Computed values

At the PBEsol level, Rb₂MgGeTe₄ (I4̄2m) (+1.6% equibiaxial strain in (100), other strain components zero) shows a calculated VBM–CBM gap of 0.7 eV.
According to HSE06, Zn₂SnO₄ (I4̄2d) has a calculated VBM–CBM gap of 2.7 eV.
According to MS0, Mo₃N₂ (R3̄m) has a calculated VBM–CBM gap of 0.0 eV.
At the GW (G0W0@r²SCAN) level, HfO₂ (Pca2₁) shows a calculated VBM–CBM gap of 6.2 eV. When HfO2 (phase not stated) is measured, the band gap is 5.5 eV (approximate).
According to HSE06, WAlSe4 (C2/m) has a calculated VBM–CBM gap of 0.0 eV.
According to HSE03, BaAuCdGe₂ (I4̄m2) has a calculated VBM–CBM gap of 0.0 eV.
According to mTASK, TeP₂O₆F₂ (P3̄) has a calculated VBM–CBM gap of 5.2 eV.
According to LDA, Lu₆AlGaN₂ (Fm3̄m) has a calculated VBM–CBM gap of 0.0 eV.
According to LDA, HfCu₂ (P6/mmm) (under biaxial strain of +2.25% in the (0001) plane) has a calculated VBM–CBM gap of 0.0 eV.
According to r²SCAN+D3(BJ)-ATM, TiSi₅C₆ (P3m1) has a calculated VBM–CBM gap of 1.2 eV.
According to RS-DDH, AuI (P-3m1) has a calculated VBM–CBM gap of 1.3 eV.
At the HSE06 level, ZrNi₂Cu (I4̄m2) shows a calculated VBM–CBM gap of 0.0 eV.
At the r²SCAN+SOC level, CdIn₂GeSbAs₃ (Cm) (under uniaxial strain of +1.5% in the [010] direction, other dimensions fixed) shows a calculated VBM–CBM gap of 0.0 eV.
At the HSE06 level, SnHf2SiO8 (C2/m) (on the lattice of SnGe2SiO8) shows a calculated VBM–CBM gap of 4.5 eV.
According to HISS+SOC, Zr₂CO (R3̄m) (+1% axial strain in the [0001] direction) has a calculated VBM–CBM gap of 0.0 eV.
At the HSE06 level, TaPtAl (F4̄3m) (-3.6% axial strain in the [110] direction) shows a calculated VBM–CBM gap of 0.7 eV.
At the HSE06 level, Zr₃V₃N₄ (R32) shows a calculated VBM–CBM gap of 0.0 eV.
At the LDA level, Ti₂ZnSn (P4/mmm) (constrained to the Ti₂ZnAl lattice) shows a calculated VBM–CBM gap of 0.0 eV.
At the HSE06 level, Zr₃O₂S (P6₃/mmc) (constrained to the Zr₃C₂S lattice) shows a calculated VBM–CBM gap of 0.0 eV.
According to HSE12, KAuS (Pnma) has a calculated VBM–CBM gap of 3.3 eV.
At the HSE06 level, VTa (Cmmm) (constrained to the VMo lattice) shows a calculated VBM–CBM gap of 0.0 eV.
According to HSE06, HgS (R3m) has a calculated VBM–CBM gap of 0.4 eV. Experiment gives HgS (trigonal) a band gap of 2.0 eV (approximate value).
According to optB88-vdW, Sc₃Te₂Se (P3̄m1) has a calculated VBM–CBM gap of 0.0 eV.
According to HISS, K3BAs2 (C2/c) has a calculated VBM–CBM gap of 2.2 eV.
According to PBEsol+SOC, In2AlAs3 (P3m1) (remark: doubtful: the gap is so narrow that the bands may be crossed or inverted) has a calculated VBM–CBM gap of 0.0 eV.
According to r2SCAN, alpha-SeO₂ (+0.75% shear, axes [110] and [001]) has a calculated VBM–CBM gap of 4.0 eV.
According to mBEEF, In₂SnS (I4̄2d) has a calculated VBM–CBM gap of 0.0 eV.
According to HSE06, SrScIr₄ (F4̄3m) (constrained to the SrYIr₄ lattice) has a calculated VBM–CBM gap of 0.0 eV.
According to HSE06, LuCoH₆ (R3̄m) (under biaxial strain of +0.75% in the (0001) plane) has a calculated VBM–CBM gap of 2.2 eV.
At the optB86b-vdW level, In₂GaAl₂P₅ (I4̄m2) shows a calculated VBM–CBM gap of 1.5 eV.
According to EV93, LiBaAs (P63/mmc) has a calculated VBM–CBM gap of 1.2 eV.
According to HSE06, Co₂PdPt₅ (I4/mmm) has a calculated VBM–CBM gap of 0.0 eV.